Calculated properties

compound & space group & case & expt. & theory & remark & result \\
\hline
BaScCuTe3 & Cmcm & La substituting for Ba, 1 in 6 & - & WC & doubtful: it includes the strain energy of another functional's geometry & substitution energy E_sub 0.8 eV \\
6H-SiC & P63mc & Cd substituting for Si (site 3 of 3), 1 in 24 & - & HSE & - & computed HOMO-LUMO gap 0.000 eV \\
CsRbAuP & No. 11 & neutral rubidium vacancy, 32-site supercell & - & r²SCAN & doubtful: the moment doesn't fit the electron count, so bands are partly filled on this k-mesh & total magnetization of the cell 0.755 Bohr magnetons; largest on-site spin moment 0.089 Bohr magnetons \\
TaW4N5 & No. 8 & - & - & r²SCAN & - & lattice constant a 4.974 Å; b-axis length 14.36 Å; unit cell dimension c 2.883 Å \\
Ca10InHg5 & Cm & middle pair & - & DFT-LDA & - & electronic DOS in a window of about ±0.4 eV centered on the Fermi energy 0.938 states/eV per atom \\
Ti8Al2C3N3 & No. 164 & oxygen incorporated on the nitrogen sublattice (site 2 of 2), 16.7% O substitution & - & BLYP & - & electronic DOS in a window of about ±0.4 eV centered on the Fermi energy 0.383 states/eV per atom \\
Ag5Al & P-62m & (10-10) surface, 12.8 Å film & - & EAM (force field) & - & surface energy 1.1 J m⁻² \\
Ba2In2O5 & C2/m & (001) surface, 11.9 Å film & - & SCAN+rVV10 & doubtful: it includes the strain energy of another functional's geometry & surface energy 1.2 J m⁻² \\
La2RuIrP2O2 & No. 115 & neutral nitrogen interstitial defect, 32-atom cell, chemical potentials of the pure elements & - & optB88-vdW & doubtful: it includes the strain energy of another functional's geometry & defect formation energy -0.1 eV \\
HfZr3NbN5(010) surface & No. 44 & 4.5 Å thick film & - & r²SCAN & - & surface energy 1.5 J m⁻² \\
geikielite (magnesium metatitanate) & - & cobalt incorporated on the titanium sublattice, 1 of 8 replaced & undoped MgTiO3 (R-3): band gap = 3.7 eV (298 K) & r²SCAN & doubtful & computed width of the largest electronic gap close to EF 1.455 eV \\
LaZnIn & No. 186 & silver incorporated on the zinc sublattice, 1 of 8 replaced & - & HSE & - & substitution energy E_sub 0.4 eV \\
YRuPO & P4/nmm & neutral Ru-on-Y antisite, 32-atom cell & - & r²SCAN & doubtful: the average over energy may be far from the value at the Fermi level itself, and can even change the other way & electronic DOS in a window of about ±0.4 eV centered on the Fermi energy 0.314 states/eV per atom \\
In2PSb(100) surface & No. 5 & 10.9 Å thick film & - & GGA-PBEsol & - & surface energy 0.5 J m⁻² \\
GaAl3As2Sb2(11-20) surface & No. 156 & 8.3 Å thick film & - & PET-OMAD-S (machine-learned potential) & - & surface energy 0.5 J m⁻² \\
WSe3O12 & No. 148 & - & - & HSE & - & computed energy gap 2.5 eV \\